First-principles data

Ag2MgP2S6 [No. 15]
functional: r²SCAN+rVV10
phonon cut-off frequency ν_max: 586 cm-1
ωLO,max at Γ: 585 cm-1
phonon band center: 248 cm-1
Debye temp. (from avg. phonon frequency): 476 K
width of the widest forbidden frequency range between phonon bands: 91 cm-1
phonon zero-point energy EZP: 46.1 meV per atom